First-principles data

Pb1 Se6 Sr1 Zr2 (Pmn2$_{1}$, no. 31)
functional: SevenNet-l3i5 (machine-learned potential)
mean atomic volume: 26.7 Å^3/atom

Cu2HgSnSe3S (Cm)
functional: r²SCAN
mean atomic volume: 23.8 Å^3/atom

Pb3 S2 Se2 Sn1 (P4/mmm, no. 123)
functional: GGA-PBEsol
mean atomic volume: 26.6 Å^3/atom

Li3 Si1 (Immm, no. 71)
functional: optPBE-vdW
mean atomic volume: 14.6 Å^3/atom

La1 O6 Ru1 Sb1 (P312, no. 149)
functional: MACE-MPA-0 (machine-learned potential)
mean atomic volume: 14.1 Å^3/atom

Ag3 Pt2 (R$\bar{3}$m, no. 166)
functional: GGA-PBEsol
mean atomic volume: 15.8 Å^3/atom

Pt4CuAg3Bi8 (P-3m1)
functional: GGA-PBEsol
mean atomic volume: 23.4 Å^3/atom

Ge1 O1 Se1 (P3$_{1}$, no. 144)
functional: r²SCAN
mean atomic volume: 21.1 Å^3/atom

Sc5IrIn4 (P4/mmm)
functional: r²SCAN
mean atomic volume: 21.2 Å^3/atom

Ag1 Li1 Mn2 S8 Zr2 (Imm2, no. 44)
functional: MACE-MPA-0 (machine-learned potential)
remark: not the ground state
mean atomic volume: 21.0 Å^3/atom

Ag2HgSiOTeSe2 (Cm)
functional: HSE
mean atomic volume: 25.5 Å^3/atom

PdPt3Ni4Ge2Ti2 (I4mm)
functional: MACE-MPA-0 (machine-learned potential)
mean atomic volume: 14.3 Å^3/atom

Co1 Mo1 Ru2 (P$\bar{6}$m2, no. 187)
functional: r²SCAN+rVV10
mean atomic volume: 13.4 Å^3/atom

Al1 Si1 Ta4 (I422, no. 97)
functional: GGA-PBEsol
mean atomic volume: 16.3 Å^3/atom

Fe5 Ga1 Ge1 Mn1 (Amm2, no. 38)
functional: HSE
remark: doubtful
mean atomic volume: 13.5 Å^3/atom

Au1 Sb1 (Pnma, no. 62)
functional: r²SCAN
remark: doubtful
mean atomic volume: 23.1 Å^3/atom